First-principles data

With DD-PBE0 on HSE06 geometries, we obtain for the lithium–sulfur complex (Li_Ga–S_N) in GaN (charge +1, spin 1, about Cs symmetry, nucleus: Ga with 4 N at 1.92 to 1.98 Å, 1.98 Å from the atom with the most spin, mean of 2 alike) a ⁶⁹Ga nuclear quadrupole coupling eQV_zz/h of 21.4 MHz and a net unpaired spin inside the atomic Voronoi polyhedron of 0.000 electrons.